Task: estimate the DFT (PBEsol) result for ScHf4CoPd14 (P4/m) (remark: the magnetic order is undecided).
Answer: maximum magnetic moment on an individual atom 0.71 μB, net magnetization 0.02 T, spin polarization ratio at the Fermi energy (absolute value) 61 % and ferromagnetic stabilization energy relative to the lowest competing magnetic order 0.0 meV per magnetic atom

Task: estimate the r2SCAN meta-GGA result for Co7Si (Fm-3m).
Answer: K0 204 GPa

Q: What does r2SCAN+U give for CoRh3O6 (R3m, #160) (remark: the magnetic order is undecided)?
A: The magnetization M is 0.00 Bohr magnetons per atom.

Task: estimate the r2SCAN meta-GGA result for Hf3Mn3C (Fd-3m, #227).
Answer: volume per atom 15.9 Å^3/atom

Task: estimate the r2SCAN meta-GGA result for TaMo2C2 (Cmcm, #63).
Answer: mass density 10.96 g/cm3, energy above the convex hull of competing phases 59 meV/atom, E_coh 7.19 eV per atom and total density of states (TDOS) at EF 0.38 per eV per atom

Q: What does r2SCAN meta-GGA give for RbFeSiO4 (P312, #149)?
A: The volume per atom is 16.0 Å^3/atom.

Task: estimate the r2SCAN meta-GGA result for Ba3RuO5 (Immm, #71).
Answer: magnetization M 0.00 Bohr magnetons per atom

Task: estimate the r2SCAN meta-GGA result for BaMn3Se4 (Pnma, #62).
Answer: mass density 4.55 g/cm3, energy above the convex hull of competing phases 79 meV/atom and E_coh 3.96 eV per atom